Relaxed structures from a DFT study of these cases:
- a 2-atom Zn cluster on bare GaN(10-10)
- a single Zn adatom on bare GaN(10-10)
- a 3-atom Zn cluster on bare GaN(10-10)
- a 4-atom Zn cluster on bare GaN(10-10)
- a 5-atom Zn cluster on bare GaN(10-10)
- a 6-atom Zn cluster on bare GaN(10-10)

They can include metastable forms and reference structures, such as a clean host or a free molecule. Learned potentials proposed many of the starting structures, and made any amorphous part.

A slab (Ga48N48Zn), relaxed in r2SCAN+rVV10 with the first 48 atoms held:
97
Lattice="10.8451 0 0 -4.9375 9.0948 0 0 0 27.6" pbc="T T F"
N 8.517 0.959 2
N 0.464 2.475 2
N 3.256 3.991 2
N 6.048 5.507 2
N -2.005 7.022 2
N 0.787 8.538 2
Ga 1.319 0.9 2.248
Ga 4.111 2.416 2.248
Ga 6.903 3.932 2.248
Ga -1.15 5.448 2.248
Ga 1.642 6.964 2.248
Ga 4.434 8.479 2.248
Ga 6.825 0.746 2.797
Ga -1.228 2.262 2.797
Ga 1.564 3.778 2.797
Ga 4.356 5.293 2.797
Ga -3.697 6.809 2.797
Ga -0.904 8.325 2.797
N 3.105 0.939 2.882
N 5.898 2.455 2.882
N -2.156 3.97 2.882
N 0.637 5.486 2.882
N 3.429 7.002 2.882
N -4.624 8.518 2.882
N 7.118 0.207 4.729
N -0.935 1.723 4.729
N 1.857 3.238 4.729
N 4.649 4.754 4.729
N -3.404 6.27 4.729
N -0.612 7.786 4.729
Ga -0.011 0.02 4.779
Ga 2.781 1.536 4.779
Ga 5.573 3.052 4.779
Ga -2.48 4.567 4.779
Ga 0.312 6.083 4.779
Ga 3.105 7.599 4.779
N 1.699 0.199 5.649
Ga 8.215 1.514 5.622
N 4.491 1.715 5.649
Ga 0.162 3.03 5.622
N 7.284 3.231 5.649
Ga 2.955 4.546 5.622
N -0.77 4.747 5.649
Ga 5.747 6.062 5.622
N 2.023 6.263 5.649
Ga -2.306 7.578 5.622
N 4.815 7.778 5.649
Ga 0.486 9.093 5.622
Ga 1.399 0.753 7.508
N 8.515 0.953 7.482
Ga 4.192 2.268 7.511
N 0.465 2.472 7.479
Ga 6.977 3.794 7.505
N 3.262 3.989 7.482
Ga -1.078 5.314 7.495
N 6.057 5.514 7.485
Ga 1.718 6.827 7.505
N -2.005 7.022 7.475
Ga 4.514 8.331 7.511
N 0.776 8.534 7.485
Ga 6.802 0.772 8.349
Ga 9.604 2.281 8.343
Ga 1.556 3.799 8.343
Ga 4.347 5.327 8.35
N 3.087 0.971 8.401
N 5.889 2.484 8.406
N -2.156 3.994 8.4
N 0.617 5.499 8.399
Ga -3.697 6.858 8.383
N 3.409 7.025 8.406
Ga -0.945 8.352 8.383
N -4.642 8.55 8.4
N 9.923 1.695 10.248
N 1.873 3.212 10.248
N -3.38 6.266 10.241
N -0.621 7.764 10.241
N 7.133 0.181 10.251
Ga 2.797 1.472 10.337
Ga 5.588 3.018 10.34
Ga 8.345 4.543 10.274
N 4.662 4.728 10.251
Ga 0.345 6.087 10.273
Ga 3.125 7.568 10.341
Ga -4.903 9.068 10.337
Ga 5.337 0.128 10.873
Ga 8.134 1.656 10.877
Ga 0.106 3.135 10.878
Ga 2.88 4.692 10.877
Ga 5.686 6.206 10.873
N 1.697 0.204 11.144
N 4.494 1.712 11.129
N 7.293 3.242 11.14
N 2.008 6.261 11.14
N 4.816 7.775 11.128
N -0.765 4.738 11.175
Ga -2.359 7.677 11.242
Zn -1.413 5.934 12.662

A slab (Ga48N48Zn), relaxed in PBEsol with the first 48 atoms held:
97
Lattice="10.8451 0 0 -4.9375 9.0948 0 0 0 27.6" pbc="T T F"
N 8.517 0.959 2
N 0.464 2.475 2
N 3.256 3.991 2
N 6.048 5.507 2
N -2.005 7.022 2
N 0.787 8.538 2
Ga 1.319 0.9 2.248
Ga 4.111 2.416 2.248
Ga 6.903 3.932 2.248
Ga -1.15 5.448 2.248
Ga 1.642 6.964 2.248
Ga 4.434 8.479 2.248
Ga 6.825 0.746 2.797
Ga -1.228 2.262 2.797
Ga 1.564 3.778 2.797
Ga 4.356 5.293 2.797
Ga -3.697 6.809 2.797
Ga -0.904 8.325 2.797
N 3.105 0.939 2.882
N 5.898 2.455 2.882
N -2.156 3.97 2.882
N 0.637 5.486 2.882
N 3.429 7.002 2.882
N -4.624 8.518 2.882
N 7.118 0.207 4.729
N -0.935 1.723 4.729
N 1.857 3.238 4.729
N 4.649 4.754 4.729
N -3.404 6.27 4.729
N -0.612 7.786 4.729
Ga -0.011 0.02 4.779
Ga 2.781 1.536 4.779
Ga 5.573 3.052 4.779
Ga -2.48 4.567 4.779
Ga 0.312 6.083 4.779
Ga 3.105 7.599 4.779
N 1.699 0.199 5.649
Ga 8.215 1.514 5.622
N 4.491 1.715 5.649
Ga 0.162 3.03 5.622
N 7.284 3.231 5.649
Ga 2.955 4.546 5.622
N -0.77 4.747 5.649
Ga 5.747 6.062 5.622
N 2.023 6.263 5.649
Ga -2.306 7.578 5.622
N 4.815 7.778 5.649
Ga 0.486 9.093 5.622
Ga 1.399 0.753 7.511
N 8.515 0.954 7.485
Ga 4.193 2.268 7.515
N 0.465 2.473 7.483
Ga 6.977 3.794 7.51
N 3.261 3.99 7.485
Ga -1.077 5.314 7.499
N 6.057 5.515 7.488
Ga 1.717 6.826 7.51
N -2.005 7.022 7.478
Ga 4.513 8.33 7.515
N 0.775 8.535 7.488
Ga 6.803 0.771 8.358
N 3.087 0.972 8.409
Ga 9.605 2.28 8.353
N 5.89 2.484 8.415
Ga 1.555 3.798 8.353
N -2.156 3.995 8.41
Ga 4.348 5.326 8.358
N 0.616 5.5 8.41
Ga -3.697 6.857 8.39
N 3.408 7.025 8.415
Ga -0.944 8.352 8.391
N -4.642 8.551 8.409
N 7.134 0.181 10.263
Ga 2.796 1.47 10.347
N 9.923 1.692 10.26
N 1.875 3.21 10.26
Ga 8.343 4.544 10.286
N 4.662 4.727 10.263
Ga 0.344 6.089 10.286
N -3.38 6.269 10.252
N -0.624 7.766 10.252
Ga -4.902 9.066 10.347
Ga 5.587 3.017 10.35
Ga 3.126 7.568 10.35
Ga 5.334 0.134 10.878
Ga 8.131 1.663 10.883
Ga 0.104 3.137 10.886
Ga 2.876 4.697 10.883
Ga 5.683 6.211 10.878
N 1.694 0.209 11.171
N 4.49 1.716 11.15
N 7.288 3.248 11.162
N -0.766 4.741 11.195
N 2.006 6.267 11.162
N 4.814 7.78 11.151
Ga -2.362 7.681 11.252
Zn -1.416 5.939 12.675

A slab (Ga48N48Zn), relaxed in rev-vdW-DF2 with the first 48 atoms held:
97
Lattice="10.8451 0 0 -4.9375 9.0948 0 0 0 27.6" pbc="T T F"
N 8.517 0.959 2
N 0.464 2.475 2
N 3.256 3.991 2
N 6.048 5.507 2
N -2.005 7.022 2
N 0.787 8.538 2
Ga 1.319 0.9 2.248
Ga 4.111 2.416 2.248
Ga 6.903 3.932 2.248
Ga -1.15 5.448 2.248
Ga 1.642 6.964 2.248
Ga 4.434 8.479 2.248
Ga 6.825 0.746 2.797
Ga -1.228 2.262 2.797
Ga 1.564 3.778 2.797
Ga 4.356 5.293 2.797
Ga -3.697 6.809 2.797
Ga -0.904 8.325 2.797
N 3.105 0.939 2.882
N 5.898 2.455 2.882
N -2.156 3.97 2.882
N 0.637 5.486 2.882
N 3.429 7.002 2.882
N -4.624 8.518 2.882
N 7.118 0.207 4.729
N -0.935 1.723 4.729
N 1.857 3.238 4.729
N 4.649 4.754 4.729
N -3.404 6.27 4.729
N -0.612 7.786 4.729
Ga -0.011 0.02 4.779
Ga 2.781 1.536 4.779
Ga 5.573 3.052 4.779
Ga -2.48 4.567 4.779
Ga 0.312 6.083 4.779
Ga 3.105 7.599 4.779
N 1.699 0.199 5.649
Ga 8.215 1.514 5.622
N 4.491 1.715 5.649
Ga 0.162 3.03 5.622
N 7.284 3.231 5.649
Ga 2.955 4.546 5.622
N -0.77 4.747 5.649
Ga 5.747 6.062 5.622
N 2.023 6.263 5.649
Ga -2.306 7.578 5.622
N 4.815 7.778 5.649
Ga 0.486 9.093 5.622
Ga 1.401 0.749 7.53
N 8.515 0.955 7.499
Ga 4.194 2.265 7.533
N 0.465 2.473 7.497
Ga 6.978 3.791 7.528
N 3.26 3.99 7.499
Ga -1.076 5.311 7.518
N 6.056 5.516 7.503
Ga 1.72 6.824 7.528
N -2.005 7.024 7.494
Ga 4.516 8.328 7.533
N 0.775 8.537 7.503
Ga 6.805 0.769 8.391
N 3.088 0.971 8.447
Ga 9.607 2.277 8.386
Ga 1.557 3.795 8.386
N -2.158 3.995 8.446
Ga 4.348 5.322 8.391
N 0.617 5.502 8.446
Ga -3.695 6.851 8.427
Ga -0.941 8.347 8.427
N -4.641 8.55 8.447
N 5.888 2.485 8.454
N 3.408 7.026 8.454
N 7.134 0.181 10.307
N 9.923 1.69 10.303
N 1.877 3.21 10.303
Ga 8.351 4.539 10.338
N 4.662 4.726 10.307
Ga 0.344 6.08 10.338
N -3.375 6.269 10.304
N -0.627 7.761 10.304
Ga 2.8 1.468 10.4
Ga 5.59 3.014 10.405
Ga 3.127 7.564 10.405
Ga -4.901 9.062 10.4
Ga 5.339 0.123 10.963
Ga 8.136 1.653 10.971
Ga 0.113 3.12 10.976
Ga 2.881 4.688 10.971
Ga 5.688 6.201 10.963
N 1.689 0.218 11.248
N 4.491 1.717 11.228
N 7.29 3.251 11.237
N 2.002 6.268 11.237
N 4.814 7.779 11.228
N -0.763 4.734 11.267
Ga -2.361 7.677 11.332
Zn -1.413 5.931 12.797

A slab (Ga48N48Zn2), relaxed in r2SCAN+rVV10 with the first 48 atoms held:
98
Lattice="10.8451 0 0 -4.9375 9.0948 0 0 0 27.6" pbc="T T F"
N 8.517 0.959 2
N 0.464 2.475 2
N 3.256 3.991 2
N 6.048 5.507 2
N -2.005 7.022 2
N 0.787 8.538 2
Ga 1.319 0.9 2.248
Ga 4.111 2.416 2.248
Ga 6.903 3.932 2.248
Ga -1.15 5.448 2.248
Ga 1.642 6.964 2.248
Ga 4.434 8.479 2.248
Ga 6.825 0.746 2.797
Ga -1.228 2.262 2.797
Ga 1.564 3.778 2.797
Ga 4.356 5.293 2.797
Ga -3.697 6.809 2.797
Ga -0.904 8.325 2.797
N 3.105 0.939 2.882
N 5.898 2.455 2.882
N -2.156 3.97 2.882
N 0.637 5.486 2.882
N 3.429 7.002 2.882
N -4.624 8.518 2.882
N 7.118 0.207 4.729
N -0.935 1.723 4.729
N 1.857 3.238 4.729
N 4.649 4.754 4.729
N -3.404 6.27 4.729
N -0.612 7.786 4.729
Ga -0.011 0.02 4.779
Ga 2.781 1.536 4.779
Ga 5.573 3.052 4.779
Ga -2.48 4.567 4.779
Ga 0.312 6.083 4.779
Ga 3.105 7.599 4.779
N 1.699 0.199 5.649
Ga 8.215 1.514 5.622
N 4.491 1.715 5.649
Ga 0.162 3.03 5.622
N 7.284 3.231 5.649
Ga 2.955 4.546 5.622
N -0.77 4.747 5.649
Ga 5.747 6.062 5.622
N 2.023 6.263 5.649
Ga -2.306 7.578 5.622
N 4.815 7.778 5.649
Ga 0.486 9.093 5.622
Ga 1.397 0.759 7.508
N 8.523 0.957 7.479
Ga 4.179 2.286 7.492
N 0.476 2.482 7.483
Ga 6.975 3.804 7.492
N 3.265 3.999 7.479
Ga -1.074 5.306 7.508
N 6.036 5.504 7.479
Ga 1.721 6.812 7.509
N -2.018 7.016 7.484
Ga 4.518 8.33 7.509
N 0.785 8.531 7.479
Ga 6.821 0.754 8.338
Ga -1.231 2.286 8.344
Ga -0.924 8.341 8.344
N 3.109 0.965 8.405
N 5.893 2.463 8.39
Ga 1.569 3.826 8.376
N 8.666 3.982 8.405
Ga 4.331 5.34 8.405
N 0.614 5.514 8.403
Ga 7.105 6.831 8.377
N 3.408 7.04 8.397
N -4.635 8.552 8.403
N 7.134 0.177 10.249
Ga 5.572 3.054 10.218
N 1.876 3.226 10.238
N 4.651 4.75 10.233
N 7.441 6.247 10.238
Ga 2.762 1.506 10.291
N -0.919 1.694 10.25
Ga -2.445 4.567 10.291
Ga 0.357 6.037 10.34
Ga 3.148 7.521 10.337
N -0.597 7.757 10.25
Ga 5.912 9.053 10.34
Ga 5.362 0.104 10.874
Ga 8.16 1.623 10.874
Ga 0.103 3.173 10.872
Ga -2.393 7.705 10.872
N 1.71 0.202 11.137
N -0.777 4.739 11.136
N 2.025 6.259 11.133
N 4.817 7.774 11.133
N 4.507 1.716 11.171
N 7.274 3.218 11.171
Ga 2.912 4.639 11.189
Ga 5.692 6.148 11.19
Zn 3.984 2.998 12.693
Zn 6.484 4.356 12.693

A slab (Ga48N48Zn2), relaxed in r2SCAN+rVV10 with the first 48 atoms held:
98
Lattice="10.8451 0 0 -4.9375 9.0948 0 0 0 27.6" pbc="T T F"
N 8.517 0.959 2
N 0.464 2.475 2
N 3.256 3.991 2
N 6.048 5.507 2
N -2.005 7.022 2
N 0.787 8.538 2
Ga 1.319 0.9 2.248
Ga 4.111 2.416 2.248
Ga 6.903 3.932 2.248
Ga -1.15 5.448 2.248
Ga 1.642 6.964 2.248
Ga 4.434 8.479 2.248
Ga 6.825 0.746 2.797
Ga -1.228 2.262 2.797
Ga 1.564 3.778 2.797
Ga 4.356 5.293 2.797
Ga -3.697 6.809 2.797
Ga -0.904 8.325 2.797
N 3.105 0.939 2.882
N 5.898 2.455 2.882
N -2.156 3.97 2.882
N 0.637 5.486 2.882
N 3.429 7.002 2.882
N -4.624 8.518 2.882
N 7.118 0.207 4.729
N -0.935 1.723 4.729
N 1.857 3.238 4.729
N 4.649 4.754 4.729
N -3.404 6.27 4.729
N -0.612 7.786 4.729
Ga -0.011 0.02 4.779
Ga 2.781 1.536 4.779
Ga 5.573 3.052 4.779
Ga -2.48 4.567 4.779
Ga 0.312 6.083 4.779
Ga 3.105 7.599 4.779
N 1.699 0.199 5.649
Ga 8.215 1.514 5.622
N 4.491 1.715 5.649
Ga 0.162 3.03 5.622
N 7.284 3.231 5.649
Ga 2.955 4.546 5.622
N -0.77 4.747 5.649
Ga 5.747 6.062 5.622
N 2.023 6.263 5.649
Ga -2.306 7.578 5.622
N 4.815 7.778 5.649
Ga 0.486 9.093 5.622
Ga 1.4 0.752 7.512
N 8.518 0.956 7.479
Ga 4.184 2.279 7.505
N 0.47 2.474 7.482
Ga 6.975 3.798 7.494
N 3.265 3.999 7.484
Ga -1.074 5.313 7.503
N 6.048 5.506 7.474
Ga 1.722 6.815 7.512
N -2.016 7.02 7.483
Ga 4.514 8.331 7.509
N 0.786 8.533 7.482
Ga 6.813 0.765 8.345
Ga -1.236 2.281 8.344
Ga 1.555 3.811 8.349
Ga -0.928 8.351 8.349
N 3.098 0.968 8.407
N 5.896 2.477 8.398
N 8.673 3.982 8.395
Ga 4.357 5.343 8.385
N 0.616 5.508 8.408
Ga 7.106 6.837 8.383
N 3.411 7.035 8.402
N -4.643 8.551 8.402
N 4.668 4.75 10.238
N 7.436 6.251 10.234
N 7.134 0.18 10.253
Ga 2.795 1.502 10.341
N 9.924 1.694 10.252
Ga 5.547 3.032 10.271
N 1.868 3.212 10.252
Ga -2.447 4.578 10.261
Ga 0.333 6.053 10.341
Ga 3.157 7.549 10.343
N -0.596 7.762 10.251
Ga 5.91 9.043 10.342
Ga 5.343 0.142 10.874
Ga 8.155 1.626 10.878
Ga 0.087 3.174 10.874
Ga 2.893 4.692 10.871
Ga -2.395 7.709 10.868
N 1.701 0.198 11.132
N 4.501 1.727 11.141
N -0.786 4.744 11.142
N 2.023 6.26 11.133
N 7.283 3.232 11.155
N 4.82 7.768 11.15
Ga 5.705 6.139 11.274
Zn 6.709 4.41 12.691
Zn 7.83 3.641 14.808

A slab (Ga48N48Zn2), relaxed in r2SCAN+rVV10 with the first 48 atoms held:
98
Lattice="10.8451 0 0 -4.9375 9.0948 0 0 0 27.6" pbc="T T F"
N 8.517 0.959 2
N 0.464 2.475 2
N 3.256 3.991 2
N 6.048 5.507 2
N -2.005 7.022 2
N 0.787 8.538 2
Ga 1.319 0.9 2.248
Ga 4.111 2.416 2.248
Ga 6.903 3.932 2.248
Ga -1.15 5.448 2.248
Ga 1.642 6.964 2.248
Ga 4.434 8.479 2.248
Ga 6.825 0.746 2.797
Ga -1.228 2.262 2.797
Ga 1.564 3.778 2.797
Ga 4.356 5.293 2.797
Ga -3.697 6.809 2.797
Ga -0.904 8.325 2.797
N 3.105 0.939 2.882
N 5.898 2.455 2.882
N -2.156 3.97 2.882
N 0.637 5.486 2.882
N 3.429 7.002 2.882
N -4.624 8.518 2.882
N 7.118 0.207 4.729
N -0.935 1.723 4.729
N 1.857 3.238 4.729
N 4.649 4.754 4.729
N -3.404 6.27 4.729
N -0.612 7.786 4.729
Ga -0.011 0.02 4.779
Ga 2.781 1.536 4.779
Ga 5.573 3.052 4.779
Ga -2.48 4.567 4.779
Ga 0.312 6.083 4.779
Ga 3.105 7.599 4.779
N 1.699 0.199 5.649
Ga 8.215 1.514 5.622
N 4.491 1.715 5.649
Ga 0.162 3.03 5.622
N 7.284 3.231 5.649
Ga 2.955 4.546 5.622
N -0.77 4.747 5.649
Ga 5.747 6.062 5.622
N 2.023 6.263 5.649
Ga -2.306 7.578 5.622
N 4.815 7.778 5.649
Ga 0.486 9.093 5.622
Ga 1.399 0.753 7.508
N 8.515 0.953 7.481
Ga 4.192 2.268 7.512
N 0.465 2.472 7.479
Ga 6.976 3.794 7.504
N 3.262 3.989 7.481
Ga -1.078 5.314 7.494
N 6.057 5.514 7.484
Ga 1.718 6.828 7.504
N -2.005 7.022 7.474
Ga 4.515 8.331 7.512
N 0.776 8.535 7.484
Ga 6.802 0.772 8.349
Ga 9.605 2.28 8.343
Ga 1.556 3.798 8.343
Ga 4.347 5.327 8.349
N 3.087 0.971 8.402
N 5.89 2.483 8.407
N -2.157 3.992 8.397
N 0.619 5.499 8.397
Ga -3.697 6.859 8.383
N 3.409 7.024 8.407
Ga -0.946 8.352 8.383
N -4.641 8.551 8.402
N -3.384 6.265 10.236
N -0.619 7.767 10.236
N 7.134 0.182 10.252
Ga 2.795 1.465 10.342
N -0.919 1.696 10.251
Ga 5.589 3.017 10.341
N 1.872 3.211 10.25
Ga 8.34 4.547 10.268
N 4.661 4.727 10.252
Ga 0.345 6.094 10.267
Ga 3.125 7.569 10.341
Ga -4.898 9.065 10.342
Ga 5.335 0.129 10.869
Ga 8.136 1.657 10.875
Ga 0.103 3.143 10.876
Ga 2.879 4.691 10.875
Ga 5.686 6.207 10.87
N 1.705 0.187 11.145
N 4.494 1.713 11.133
N 7.295 3.243 11.143
N 2.007 6.261 11.144
N 4.815 7.774 11.134
N -0.769 4.748 11.155
Ga -2.348 7.654 11.272
Zn -1.386 5.904 12.693
Zn -0.742 4.925 14.908

A slab (Ga48N48Zn2), relaxed in PBEsol with the first 48 atoms held:
98
Lattice="10.8451 0 0 -4.9375 9.0948 0 0 0 27.6" pbc="T T F"
N 8.517 0.959 2
N 0.464 2.475 2
N 3.256 3.991 2
N 6.048 5.507 2
N -2.005 7.022 2
N 0.787 8.538 2
Ga 1.319 0.9 2.248
Ga 4.111 2.416 2.248
Ga 6.903 3.932 2.248
Ga -1.15 5.448 2.248
Ga 1.642 6.964 2.248
Ga 4.434 8.479 2.248
Ga 6.825 0.746 2.797
Ga -1.228 2.262 2.797
Ga 1.564 3.778 2.797
Ga 4.356 5.293 2.797
Ga -3.697 6.809 2.797
Ga -0.904 8.325 2.797
N 3.105 0.939 2.882
N 5.898 2.455 2.882
N -2.156 3.97 2.882
N 0.637 5.486 2.882
N 3.429 7.002 2.882
N -4.624 8.518 2.882
N 7.118 0.207 4.729
N -0.935 1.723 4.729
N 1.857 3.238 4.729
N 4.649 4.754 4.729
N -3.404 6.27 4.729
N -0.612 7.786 4.729
Ga -0.011 0.02 4.779
Ga 2.781 1.536 4.779
Ga 5.573 3.052 4.779
Ga -2.48 4.567 4.779
Ga 0.312 6.083 4.779
Ga 3.105 7.599 4.779
N 1.699 0.199 5.649
Ga 8.215 1.514 5.622
N 4.491 1.715 5.649
Ga 0.162 3.03 5.622
N 7.284 3.231 5.649
Ga 2.955 4.546 5.622
N -0.77 4.747 5.649
Ga 5.747 6.062 5.622
N 2.023 6.263 5.649
Ga -2.306 7.578 5.622
N 4.815 7.778 5.649
Ga 0.486 9.093 5.622
Ga 1.397 0.759 7.513
N 8.523 0.957 7.482
Ga 4.179 2.285 7.498
N 0.476 2.482 7.487
Ga 6.976 3.803 7.498
N 3.264 3.999 7.482
Ga -1.075 5.305 7.514
N 6.037 5.505 7.482
Ga 1.721 6.812 7.513
N -2.018 7.017 7.487
Ga 4.518 8.331 7.514
N 0.785 8.532 7.482
Ga 6.82 0.754 8.346
N 3.108 0.967 8.417
Ga -1.231 2.287 8.353
N 5.892 2.464 8.399
Ga 1.568 3.824 8.384
N 8.665 3.984 8.417
Ga 4.331 5.34 8.408
N 0.614 5.514 8.412
Ga 7.107 6.831 8.384
N 3.407 7.041 8.405
Ga -0.924 8.342 8.353
N -4.636 8.552 8.412
Ga 5.572 3.053 10.233
N 4.651 4.751 10.238
N 7.135 0.174 10.259
Ga 2.764 1.508 10.311
N -0.918 1.693 10.261
N 1.877 3.227 10.25
Ga -2.446 4.567 10.31
N 7.44 6.247 10.25
Ga 3.147 7.521 10.348
N -0.597 7.755 10.261
Ga 0.357 6.037 10.351
Ga 5.912 9.052 10.351
Ga 5.359 0.111 10.88
Ga 8.156 1.629 10.88
Ga 0.099 3.179 10.878
Ga -2.396 7.712 10.878
N 1.706 0.206 11.16
N 4.504 1.722 11.192
N 7.271 3.224 11.192
Ga 2.91 4.642 11.189
N -0.779 4.745 11.16
Ga 5.69 6.151 11.189
N 2.023 6.263 11.156
N 4.814 7.779 11.156
Zn 4.013 3.039 12.72
Zn 6.436 4.352 12.72

A slab (Ga48N48Zn2), relaxed in rev-vdW-DF2 with the first 48 atoms held:
98
Lattice="10.8451 0 0 -4.9375 9.0948 0 0 0 27.6" pbc="T T F"
N 8.517 0.959 2
N 0.464 2.475 2
N 3.256 3.991 2
N 6.048 5.507 2
N -2.005 7.022 2
N 0.787 8.538 2
Ga 1.319 0.9 2.248
Ga 4.111 2.416 2.248
Ga 6.903 3.932 2.248
Ga -1.15 5.448 2.248
Ga 1.642 6.964 2.248
Ga 4.434 8.479 2.248
Ga 6.825 0.746 2.797
Ga -1.228 2.262 2.797
Ga 1.564 3.778 2.797
Ga 4.356 5.293 2.797
Ga -3.697 6.809 2.797
Ga -0.904 8.325 2.797
N 3.105 0.939 2.882
N 5.898 2.455 2.882
N -2.156 3.97 2.882
N 0.637 5.486 2.882
N 3.429 7.002 2.882
N -4.624 8.518 2.882
N 7.118 0.207 4.729
N -0.935 1.723 4.729
N 1.857 3.238 4.729
N 4.649 4.754 4.729
N -3.404 6.27 4.729
N -0.612 7.786 4.729
Ga -0.011 0.02 4.779
Ga 2.781 1.536 4.779
Ga 5.573 3.052 4.779
Ga -2.48 4.567 4.779
Ga 0.312 6.083 4.779
Ga 3.105 7.599 4.779
N 1.699 0.199 5.649
Ga 8.215 1.514 5.622
N 4.491 1.715 5.649
Ga 0.162 3.03 5.622
N 7.284 3.231 5.649
Ga 2.955 4.546 5.622
N -0.77 4.747 5.649
Ga 5.747 6.062 5.622
N 2.023 6.263 5.649
Ga -2.306 7.578 5.622
N 4.815 7.778 5.649
Ga 0.486 9.093 5.622
Ga 1.398 0.755 7.531
N 8.522 0.957 7.496
Ga 4.183 2.282 7.518
N 0.476 2.483 7.501
Ga 6.976 3.799 7.518
N 3.264 4 7.499
Ga -1.072 5.302 7.531
N 6.035 5.505 7.499
Ga 1.724 6.809 7.532
N -2.018 7.017 7.501
Ga 4.52 8.326 7.532
N 0.786 8.533 7.496
Ga 6.821 0.754 8.381
Ga -1.23 2.282 8.385
N 5.89 2.468 8.443
Ga 1.57 3.818 8.417
Ga 4.336 5.332 8.449
N 0.615 5.514 8.449
Ga 7.111 6.827 8.417
N 3.409 7.038 8.444
Ga -0.921 8.338 8.385
N -4.636 8.551 8.449
N 3.107 0.966 8.451
N 8.666 3.984 8.451
N 7.136 0.174 10.301
N -0.916 1.694 10.303
Ga 5.576 3.048 10.303
N 1.88 3.228 10.297
N 4.651 4.751 10.302
N 7.437 6.244 10.297
N -0.598 7.754 10.303
Ga 2.771 1.502 10.357
Ga -2.446 4.557 10.357
Ga 0.356 6.034 10.402
Ga 3.147 7.52 10.399
Ga 5.914 9.051 10.402
Ga 5.365 0.098 10.967
Ga 8.164 1.617 10.967
Ga 0.105 3.169 10.963
Ga -2.391 7.702 10.963
N 1.707 0.208 11.233
N -0.781 4.745 11.233
N 2.019 6.27 11.231
N 4.811 7.786 11.231
N 4.503 1.717 11.265
N 7.275 3.222 11.265
Ga 2.91 4.639 11.262
Ga 5.693 6.15 11.262
Zn 3.937 2.999 12.861
Zn 6.509 4.395 12.861

A slab (Ga48N48Zn2), relaxed in PBEsol with the first 48 atoms held:
98
Lattice="10.8451 0 0 -4.9375 9.0948 0 0 0 27.6" pbc="T T F"
N 8.517 0.959 2
N 0.464 2.475 2
N 3.256 3.991 2
N 6.048 5.507 2
N -2.005 7.022 2
N 0.787 8.538 2
Ga 1.319 0.9 2.248
Ga 4.111 2.416 2.248
Ga 6.903 3.932 2.248
Ga -1.15 5.448 2.248
Ga 1.642 6.964 2.248
Ga 4.434 8.479 2.248
Ga 6.825 0.746 2.797
Ga -1.228 2.262 2.797
Ga 1.564 3.778 2.797
Ga 4.356 5.293 2.797
Ga -3.697 6.809 2.797
Ga -0.904 8.325 2.797
N 3.105 0.939 2.882
N 5.898 2.455 2.882
N -2.156 3.97 2.882
N 0.637 5.486 2.882
N 3.429 7.002 2.882
N -4.624 8.518 2.882
N 7.118 0.207 4.729
N -0.935 1.723 4.729
N 1.857 3.238 4.729
N 4.649 4.754 4.729
N -3.404 6.27 4.729
N -0.612 7.786 4.729
Ga -0.011 0.02 4.779
Ga 2.781 1.536 4.779
Ga 5.573 3.052 4.779
Ga -2.48 4.567 4.779
Ga 0.312 6.083 4.779
Ga 3.105 7.599 4.779
N 1.699 0.199 5.649
Ga 8.215 1.514 5.622
N 4.491 1.715 5.649
Ga 0.162 3.03 5.622
N 7.284 3.231 5.649
Ga 2.955 4.546 5.622
N -0.77 4.747 5.649
Ga 5.747 6.062 5.622
N 2.023 6.263 5.649
Ga -2.306 7.578 5.622
N 4.815 7.778 5.649
Ga 0.486 9.093 5.622
Ga 1.4 0.752 7.516
N 8.518 0.956 7.482
Ga 4.185 2.279 7.509
N 0.469 2.473 7.485
Ga 6.975 3.798 7.499
N 3.265 3.999 7.487
Ga -1.074 5.311 7.508
N 6.048 5.507 7.478
Ga 1.722 6.814 7.516
N -2.016 7.02 7.486
Ga 4.514 8.331 7.512
N 0.786 8.533 7.485
Ga 6.812 0.765 8.353
N 3.097 0.968 8.416
Ga -1.236 2.281 8.351
N 5.896 2.479 8.41
Ga 1.556 3.81 8.357
N 8.672 3.983 8.406
Ga 4.356 5.342 8.393
N 0.616 5.509 8.417
Ga 7.107 6.837 8.39
N 3.411 7.035 8.412
Ga -0.927 8.35 8.357
N -4.643 8.551 8.411
N 7.432 6.252 10.245
N 7.135 0.176 10.261
N -0.919 1.692 10.261
Ga 5.547 3.033 10.286
N 1.868 3.21 10.262
Ga -2.447 4.579 10.276
N 4.669 4.753 10.25
N -0.595 7.761 10.262
Ga 2.796 1.501 10.351
Ga 0.333 6.052 10.352
Ga 3.157 7.548 10.353
Ga 5.91 9.042 10.352
Ga 5.341 0.148 10.879
Ga 8.153 1.629 10.883
Ga 0.082 3.18 10.879
Ga 2.889 4.696 10.876
Ga -2.397 7.714 10.874
N 1.698 0.202 11.154
N 4.497 1.732 11.164
N 7.283 3.234 11.18
N -0.789 4.75 11.168
N 2.02 6.264 11.156
N 4.817 7.774 11.175
Ga 5.703 6.143 11.281
Zn 6.708 4.421 12.706
Zn 7.802 3.756 14.864
